Calculated properties

Task: estimate the transition-state theory on rev-vdW-DF2//r2SCAN+rVV10 result for the reaction [C11H19O2]* + MoCl5 → Cl* + [C11H19O2]MoCl4 at a full inhibitor layer of 2,2,6,6-tetramethyl-3,5-heptanedione (enol) (bound by Hthd + NH2* → C11H19O2* + NH3; 1.7 per nm²) on amorphous Si3N4 with 4.3 NH2 and 4.3 NH per nm² (1.16 nm² cell, gas at 10 Pa) (remark: not checked against measurements; a structure isn't fully relaxed; from a constrained structure, not a true saddle; its edge-sharing tetrahedra may be unusually reactive; its electronic state is in doubt; one patch of a glass that a learned potential made; the final products' energy is unknown; the slab has a lower form; with estimated vibrations).
Answer: log10 of the net rate per site in s⁻¹, ignoring competing reactions (250 °C) -46.3, log10 of the net rate per site in s⁻¹, ignoring competing reactions (400 °C) -36.4 and log10 of the net rate per site in s⁻¹, ignoring competing reactions (550 °C) -30.1